Simulation summary

Crystal  Symmetry  Theory  Remark  Highest optical phonon frequency at Γ [cm^-1]
Ba2SrPBi  P4/mmm  MACE-MPA-0 (machine-learned potential)  without LO-TO splitting  179